Simulation summary

compound, symmetry, system, functional, magnetization M [Bohr magnetons per atom]
Sr2CoN2O8, C2/m, at a pressure of 8 GPa, GGA-PBEsol, 0.08
BaLaMn2S5, P4/mmm, (001) in-plane biaxial strain of -0.75%, OFR2, 0.98
BaPbMnO4, Fmm2, on the lattice of BaCaMnO4, r²SCAN, 0.00
CmPd3, Pm-3m, -, v2-sregTM, 0.00
RbCuMnTe2, I-4m2, +2.4% axial strain along [001] at fixed cross-section, HSE12s, 1.00
Mn3GeSn2, P6/mmm, ferromagnetic (0001) planes stacked antiferromagnetically, GGA-PBEsol, 0.00
Ce2GeCl2, P-3m1, at 8 GPa, LDA, 0.32
MoMn2Al5, I4/mmm, -, LDA, 0.53
Fe2ZnSi, P4/mmm, +3% uniaxial strain parallel to [001], TPSS, 0.37
ordered RbMo0.5W0.5Cl6, R-3m, (0001) in-plane biaxial strain of +4.5%, MGGAC, 0.13
Sr3RuO6, C2/m, -, GGA-PBEsol, 0.20
Fe2Ir4Au3, C2/m, -, r²SCAN, 0.93